First-principles data

bare Cu(111) slab, Br atom (bonded to Al, and to 3 Cu of the surface) of intact adsorbed AlBr3, coverage 1.14 per nm² by r2SCAN+rVV10 => Br-Al bond distance 2.55 Å, d$_{min}$(Br_ads–Cu_surf) 2.70 Å, maximum Br–Cu bond distance to the substrate 2.77 Å, height h above the top non-H atom of the adsorbate-free slab 2.3 Å